formula & theory & carbon–iodine distance across the broken bond in the product [angstrom] & MBO of the broken C–I bond in the product & length of the new platinum–carbon bond in the reaction product [angstrom] & Mayer bond order of the new Pt-C bond in the product & length of the new platinum–iodine bond in the reaction product [angstrom] & Mayer bond order of the new Pt-I bond in the product \\
\hline
the gas-phase oxidative addition Pt(CH2CHCH2)2 + CH3CH2I → Pt(CH2CHCH2)2(C2H5)I & ωB97X-D3(BJ) & 3.28 & 0.03 & 2.10 & 0.82 & 2.65 & 0.77 \\